- amorphous InGaZnO4 of low density (5.53 g/cm³), Ga atom (bonded to 4 O; 3.38 Å from the defect) at interstitial H (charge +1; as a hydroxyl; nearest metals Ga at 2.3 Å, Ga at 2.3 Å, Zn at 2.5 Å, In at 2.9 Å and In at 3.0 Å): DFT-r2SCAN (remark: such values missed their lab check; a learned potential made the glass; includes a lasting rearrangement of the glass) C_Q(⁷¹Ga) 37.8 MHz, η_Q 0.52